Computed values

orthorhombic Ta2NbIr3Ga3 in Amm2, #38, ordered Amm2 structure with 67% unlike-atom pairs
functional: r²SCAN
heat of formation: -0.63 eV per atom

tetragonal Hg2SiS4 in I-42m, #121
functional: PBEsol+D3(BJ)
heat of formation: -0.48 eV per atom

trigonal Ti10Si6C in P-31m, #162
functional: PET-OMat-S (machine-learned potential)
heat of formation: -0.85 eV per atom

Zn5SeTe4 in I-4
functional: r²SCAN
heat of formation: -0.61 eV per atom

orthorhombic ScSe5 in Cmcm, #63
functional: r2SCAN+D3(BJ)
heat of formation: -0.70 eV per atom

monoclinic ordered K0.5Rb2.5CuBr2 in C2/m, #12
functional: PBEsol
heat of formation: -0.99 eV per atom

orthorhombic MgPb2SSe2 in Cmc2_1, #36
functional: PBEsol
heat of formation: -0.75 eV per atom

trigonal Nb2Ir3Ru3 in P-3m1, #164
functional: MACE-MPA-0 (machine-learned potential)
heat of formation: -0.37 eV per atom

orthorhombic ordered MnAl1.5Ga1.5 in Cmm2, #35
functional: r²SCAN
remark: doubtful: it includes the strain energy of another functional's geometry
heat of formation: -0.11 eV per atom

orthorhombic MoAs in Cmcm, #63
functional: r2SCAN+SOC
heat of formation: -0.17 eV per atom

trigonal ordered Ta2V3Ge0.5Si0.5 in P-3m1, #164
functional: PET-OMat-S (machine-learned potential)
heat of formation: -0.29 eV per atom

Nb4CrCuB4 in P4/m
functional: MACE-MPA-0 (machine-learned potential)
heat of formation: -0.57 eV per atom